Compound	Symmetry	Functional	net spin moment [Bohr magnetons per atom]
I8 In4 La1 Na1	No. 82	r²SCAN	0.00
Al5 Mg1	No. 63	optB86b-vdW	0.00
Hg1 O3 Ti1	No. 148	r²SCAN+rVV10	0.00
Cs2 Fr2 Se1	No. 166	r²SCAN	0.00